Crystal, Space group, Functional, Result
CuPdSbS3, "P2_12_12_1, No. 19", DFT (r2SCAN), electron density-of-states effective mass 1.2 m0; N_C (300 K) 3.4e+19 cm^-3; energy difference between the first and second conduction bands 0.00 eV; m_h* 1.1 m0; m_dh* 2.6 m0; effective DOS N_v (T = 300 K) 1e+20 cm^-3
Te2O5, "P2_1, No. 4", DFT (r2SCAN), electron density-of-states effective mass 1.5 m0; N_C (300 K) 4.5e+19 cm^-3; energy difference between the first and second conduction bands 2.07 eV; m_h* 3.8 m0; m_dh* 5.3 m0; effective DOS N_v (T = 300 K) 3.1e+20 cm^-3
Ag2PbSnBr6, "R-3, No. 148", r2SCAN+rVV10, electron density-of-states effective mass 1.5 m0; N_C (300 K) 4.8e+19 cm^-3; energy difference between the first and second conduction bands 0.47 eV; m_h* 0.49 m0; m_dh* 0.46 m0; effective DOS N_v (T = 300 K) 7.8e+18 cm^-3
TlS3Cl, "P-1, No. 2", r2SCAN+rVV10, electron density-of-states effective mass 1.9 m0; N_C (300 K) 6.8e+19 cm^-3; energy difference between the first and second conduction bands 0.10 eV; m_h* 1.5 m0; m_dh* 3.9 m0; effective DOS N_v (T = 300 K) 1.9e+20 cm^-3
La15GdO24, C2, DFT (r2SCAN), electron density-of-states effective mass 0.66 m0; N_C (300 K) 1.3e+19 cm^-3; separation between the lowest conduction band and the next one of the same spin 0.33 eV; spin splitting between the conduction band edges 0.01 eV; m_h* 6.7 m0; m_dh* 4.2 m0
spinel ZnCr2Se4, -, DFT (r2SCAN), electron density-of-states effective mass 0.16 m0; N_C (300 K) 1.6e+18 cm^-3; separation between the lowest conduction band and the next one of the same spin 0.79 eV; spin splitting between the conduction band edges 0.24 eV; m_h* 2.6 m0; m_dh* 3.7 m0
C30H22Br8Cd2N4O12, P-1, r2SCAN+rVV10, electron density-of-states effective mass 3.3 m0; N_C (300 K) 1.5e+20 cm^-3; energy difference between the first and second conduction bands 0.04 eV; m_h* 4.5 m0; m_dh* 4.9 m0; effective DOS N_v (T = 300 K) 2.7e+20 cm^-3
C4H12Cl2CuN20, "P4nc, No. 104", r2SCAN+rVV10, electron density-of-states effective mass 14 m0; N_C (300 K) 1.3e+21 cm^-3; separation between the lowest conduction band and the next one of the same spin 0.00 eV; spin splitting between the conduction band edges 2.03 eV; m_h* 1.5 m0; m_dh* 5.9 m0
spinel Lu2CdSe4, -, r2SCAN+rVV10, electron density-of-states effective mass 0.20 m0; N_C (300 K) 2.2e+18 cm^-3; energy difference between the first and second conduction bands 1.26 eV; m_h* 0.78 m0; m_dh* 1.9 m0; effective DOS N_v (T = 300 K) 6.6e+19 cm^-3
In3UI2Cl6, C2/m, r2SCAN+U, electron density-of-states effective mass 1.9 m0; N_C (300 K) 6.6e+19 cm^-3; separation between the lowest conduction band and the next one of the same spin 0.26 eV; m_dh* 17 m0; effective DOS N_v (T = 300 K) 1.8e+21 cm^-3; VB1–VB2 splitting in the spin channel of the VBM 0.00 eV
C14H14Cl2N2O4, "P-1, No. 2", r2SCAN+rVV10, electron density-of-states effective mass 11 m0; N_C (300 K) 9.4e+20 cm^-3; energy difference between the first and second conduction bands 0.01 eV; m_h* 2.7 m0; m_dh* 3.0 m0; effective DOS N_v (T = 300 K) 1.3e+20 cm^-3
Rb3Ca2I2Cl5, "I4/mmm, No. 139", r2SCAN+rVV10, electron density-of-states effective mass 0.38 m0; N_C (300 K) 5.9e+18 cm^-3; energy difference between the first and second conduction bands 0.14 eV; m_h* 4.0 m0; m_dh* 6.7 m0; effective DOS N_v (T = 300 K) 4.3e+20 cm^-3
RbK2OBr, "P4/mmm, No. 123", r2SCAN+rVV10, electron density-of-states effective mass 0.38 m0; N_C (300 K) 5.9e+18 cm^-3; energy difference between the first and second conduction bands 1.37 eV; m_h* 1.3 m0; m_dh* 2.7 m0; effective DOS N_v (T = 300 K) 1.1e+20 cm^-3
Tl2AuF8, "C2/m, No. 12", DFT (r2SCAN), electron density-of-states effective mass 0.43 m0; N_C (300 K) 7.1e+18 cm^-3; separation between the lowest conduction band and the next one of the same spin 1.27 eV; m_h* 27 m0; m_dh* 16 m0; effective DOS N_v (T = 300 K) 1.7e+21 cm^-3
Cs2Hg3Se4, "Ibam, No. 72", r2SCAN+rVV10, electron density-of-states effective mass 0.24 m0; N_C (300 K) 2.9e+18 cm^-3; energy difference between the first and second conduction bands 0.64 eV; m_h* 2.7 m0; m_dh* 4.7 m0; effective DOS N_v (T = 300 K) 2.5e+20 cm^-3
Sc2S3, "C2/c, No. 15", DFT (r2SCAN), electron density-of-states effective mass 0.63 m0; N_C (300 K) 1.3e+19 cm^-3; energy difference between the first and second conduction bands 0.98 eV; m_h* 0.58 m0; m_dh* 0.64 m0; effective DOS N_v (T = 300 K) 1.3e+19 cm^-3
KTl(SH)2, "I4/m, No. 87", DFT (r2SCAN), electron density-of-states effective mass 0.32 m0; N_C (300 K) 4.5e+18 cm^-3; energy difference between the first and second conduction bands 0.75 eV; m_h* 0.84 m0; m_dh* 1.0 m0; effective DOS N_v (T = 300 K) 2.5e+19 cm^-3
K3Al2P3, "P2_1/m, No. 11", r2SCAN+rVV10, electron density-of-states effective mass 1.9 m0; N_C (300 K) 6.4e+19 cm^-3; energy difference between the first and second conduction bands 0.14 eV; m_h* 1.5 m0; m_dh* 1.7 m0; effective DOS N_v (T = 300 K) 5.8e+19 cm^-3
CdPd2(PO4)2, "Fddd, No. 70", DFT (r2SCAN), electron density-of-states effective mass 0.89 m0; N_C (300 K) 2.1e+19 cm^-3; energy difference between the first and second conduction bands 0.21 eV; m_h* 2.3 m0; m_dh* 4.1 m0; effective DOS N_v (T = 300 K) 2.1e+20 cm^-3
CaZnAsCl, "R-3m, No. 166", r2SCAN+rVV10, electron density-of-states effective mass 0.52 m0; N_C (300 K) 9.3e+18 cm^-3; energy difference between the first and second conduction bands 1.01 eV; m_h* 0.71 m0; m_dh* 2.0 m0; effective DOS N_v (T = 300 K) 7e+19 cm^-3
C10H16N4O7Zn, "P-1, No. 2", r2SCAN+rVV10, electron density-of-states effective mass 4.2 m0; N_C (300 K) 2.2e+20 cm^-3; energy difference between the first and second conduction bands 0.02 eV; m_dh* 20 m0; effective DOS N_v (T = 300 K) 2.3e+21 cm^-3; valence-band separation E_v1 − E_v2 0.04 eV
NbNiGa, F-43m, DFT (r2SCAN), electron density-of-states effective mass 1.3 m0; N_C (300 K) 3.9e+19 cm^-3; energy difference between the first and second conduction bands 0.70 eV; m_h* 0.23 m0; m_dh* 0.92 m0; effective DOS N_v (T = 300 K) 2.2e+19 cm^-3
Mg2Al4Si5O18, Cccm, DFT (r2SCAN), electron density-of-states effective mass 0.51 m0; N_C (300 K) 9.1e+18 cm^-3; energy difference between the first and second conduction bands 1.71 eV; m_h* 3.6 m0; m_dh* 5.4 m0; effective DOS N_v (T = 300 K) 3.1e+20 cm^-3
Na2Ti(BO3)2, "C2/m, No. 12", DFT (r2SCAN), electron density-of-states effective mass 2.9 m0; N_C (300 K) 1.3e+20 cm^-3; energy difference between the first and second conduction bands 0.31 eV; m_h* 2.5 m0; m_dh* 4.3 m0; effective DOS N_v (T = 300 K) 2.2e+20 cm^-3